Computed values

With PBEsol+DMFT, we obtain for Ti_{Mo} (site 1 of 4) in Mo2Ru3Co2 in P3m1, No. 156 (Ti doping level: 25%) a largest lasting moment of a d shell in the paramagnet of 0.773 μB and a largest instantaneous moment of a d shell of 1.762 μB.

With PBEsol+DMFT, we obtain for Cr_{Te} (4-fold site) in Ga2Te5 in I4/m, No. 87 (sublattice concentration 1/20) a largest lasting moment of a d shell in the paramagnet of 4.294 μB and a largest instantaneous moment of a d shell of 4.368 μB.

With PBEsol+DMFT, we obtain for Cr2Ti3NbN6 in P3m1, No. 156 a largest lasting moment of a d shell in the paramagnet of 2.540 μB and a largest instantaneous moment of a d shell of 2.841 μB.

Calculations on a (100)-oriented Zr2TiGa2 surface in P4/mbm, No. 127 (10.5 Å thick layer) with PBEsol+DMFT yield a largest lasting moment of a d shell in the paramagnet of 0.764 μB, a largest instantaneous moment of a d shell of 1.765 μB and a mass enhancement of the quasiparticles of 1.330.

Calculations on Pt_{Fe} in Fe2Co2Al7 in C2/m, No. 12 (sublattice concentration 1/6) with PBEsol+DMFT yield a largest lasting moment of a d shell in the paramagnet of 0.621 μB and a largest instantaneous moment of a d shell of 1.754 μB.

With PBEsol+DMFT, we obtain for Hf_{Ta} in TaMnPt2 in I4/mmm, No. 139 (sublattice concentration 1/9) a largest lasting moment of a d shell in the paramagnet of 2.933 μB and a largest instantaneous moment of a d shell of 3.238 μB.

With PBEsol+DMFT, we obtain for V2Al3 in C2/m, No. 12 a largest lasting moment of a d shell in the paramagnet of 0.158 μB, a largest instantaneous moment of a d shell of 1.898 μB and a mass enhancement of the quasiparticles of 1.273.

Calculations on V_{Co}[0] in Mg2Co3Ga in R-3m, No. 166 (cell size N_atoms = 24) with PBEsol+DMFT yield a largest lasting moment of a d shell in the paramagnet of 0.857 μB and a largest instantaneous moment of a d shell of 1.549 μB.

Calculations on Ni_{Fe} in FeMnAl2 in P4/mmm, No. 123 (sublattice concentration 1/8) with PBEsol+DMFT (remark: doubtful: the result may owe much to the strain of another method's geometry) yield a largest lasting moment of a d shell in the paramagnet of 2.769 μB and a largest instantaneous moment of a d shell of 3.092 μB.

Calculations on CrCo3 in Pm-3m, No. 221 with PBEsol+DMFT yield a largest lasting moment of a d shell in the paramagnet of 0.563 μB, a largest instantaneous moment of a d shell of 2.113 μB and a mass enhancement of the quasiparticles of 1.578.

Calculations on Nb8Mn5Fe3 in Pm-3m, No. 221 with PBEsol+DMFT yield a largest lasting moment of a d shell in the paramagnet of 0.882 μB, a largest instantaneous moment of a d shell of 1.900 μB and a mass enhancement of the quasiparticles of 1.849.

Calculations on CuAl2-type FeGe2 with PBEsol+DMFT yield a largest lasting moment of a d shell in the paramagnet of 0.789 μB and a largest instantaneous moment of a d shell of 1.824 μB.

With PBEsol+DMFT, we obtain for tetragonal Heusler FeRh2Sn a largest lasting moment of a d shell in the paramagnet of 2.859 μB and a largest instantaneous moment of a d shell of 2.990 μB.

With PBEsol+DMFT, we obtain for a (11-20)-oriented TaFeB4 surface in P6/mmm, No. 191 (4.6 Å thick layer) a largest lasting moment of a d shell in the paramagnet of 0.928 μB, a largest instantaneous moment of a d shell of 1.902 μB and a mass enhancement of the quasiparticles of 2.275.

With PBEsol+DMFT, we obtain for Ni_{Al} in C38-type MnAlGe (sublattice concentration 1/8) a largest lasting moment of a d shell in the paramagnet of 2.216 μB and a largest instantaneous moment of a d shell of 2.748 μB.

Calculations on the (100) surface of BaMnRhP2 in I-4m2 (7.8 Å film) with PBEsol+DMFT yield a largest lasting moment of a d shell in the paramagnet of 3.054 μB and a largest instantaneous moment of a d shell of 3.284 μB.

With PBEsol+DMFT, we obtain for Cu substituting for Fe in Ba2FeWO6 in Fm-3m (1 in 4) a largest lasting moment of a d shell in the paramagnet of 3.817 μB and a largest instantaneous moment of a d shell of 3.847 μB.

With PBEsol+DMFT, we obtain for Heusler FeCo2Ge in Fm-3m a largest lasting moment of a d shell in the paramagnet of 2.541 μB and a largest instantaneous moment of a d shell of 2.736 μB.

Calculations on Cu_{Al}[0] in Nb2Cu3Al in P63/mmc, No. 194 (cell size N_atoms = 36) with PBEsol+DMFT yield a largest lasting moment of a d shell in the paramagnet of 0.426 μB and a largest instantaneous moment of a d shell of 1.816 μB.

Calculations on the (010) surface of LaMoO4 in C2/c (5.7 Å film) with PBEsol+DMFT yield a largest lasting moment of a d shell in the paramagnet of 0.836 μB and a largest instantaneous moment of a d shell of 1.639 μB.

Calculations on Sb_{Ni} in wolframite-type NiMoO4 (sublattice concentration 1/4) with PBEsol+DMFT yield a largest lasting moment of a d shell in the paramagnet of 1.837 μB and a largest instantaneous moment of a d shell of 1.891 μB.

With PBEsol+DMFT, we obtain for Mg2NiCoSb2 in Ibam, No. 72 a largest lasting moment of a d shell in the paramagnet of 0.590 μB, a largest instantaneous moment of a d shell of 1.415 μB and a mass enhancement of the quasiparticles of 1.898.

Calculations on V_{Nb}[0] in half-Heusler NbCoGe (cell size N_atoms = 48) with PBEsol+DMFT yield a largest lasting moment of a d shell in the paramagnet of 0.276 μB and a largest instantaneous moment of a d shell of 1.723 μB.

With PBEsol+DMFT, we obtain for MnRuIn2Sn2 in P4212, No. 90 a largest lasting moment of a d shell in the paramagnet of 2.951 μB and a largest instantaneous moment of a d shell of 3.221 μB.

Calculations on a neutral Ti vacancy in Zr3Ti3GeSi2 in P31m (27-atom cell) with PBEsol+DMFT yield a largest lasting moment of a d shell in the paramagnet of 0.221 μB and a largest instantaneous moment of a d shell of 1.637 μB.

Calculations on Zn_{Co} in NbRhCo4 in F-43m, No. 216 (sublattice concentration 1/16) with PBEsol+DMFT yield a largest lasting moment of a d shell in the paramagnet of 0.632 μB and a largest instantaneous moment of a d shell of 1.753 μB.

With PBEsol+DMFT, we obtain for Al_{Si} in Co3Si in P63/mmc, No. 194 (sublattice concentration 1/6) a largest lasting moment of a d shell in the paramagnet of 0.386 μB and a largest instantaneous moment of a d shell of 1.469 μB.

With PBEsol+DMFT, we obtain for a (11-20)-oriented La2FeSnO6 surface in R-3, No. 148 (5.8 Å thick layer) (remark: not the ground state) a largest lasting moment of a d shell in the paramagnet of 4.609 μB and a largest instantaneous moment of a d shell of 4.651 μB.

With PBEsol+DMFT, we obtain for Al_{Co} in V2CoGa in P4/mmm, No. 123 (sublattice concentration 1/8) a largest lasting moment of a d shell in the paramagnet of 0.651 μB and a largest instantaneous moment of a d shell of 1.903 μB.

With PBEsol+DMFT, we obtain for the (001) surface of CoTeO3 in Pnma (10.5 Å film) (remark: not the ground state) a largest lasting moment of a d shell in the paramagnet of 2.889 μB and a largest instantaneous moment of a d shell of 2.912 μB.

Calculations on MgMoF5 in C2/c with PBEsol+DMFT (remark: not the ground state) yield a largest lasting moment of a d shell in the paramagnet of 2.872 μB and a largest instantaneous moment of a d shell of 2.966 μB.

Calculations on Mg substituting for Ti in C54 TiSi2 in Fddd (1 in 12) with PBEsol+DMFT yield a largest lasting moment of a d shell in the paramagnet of 0.123 μB and a largest instantaneous moment of a d shell of 1.643 μB.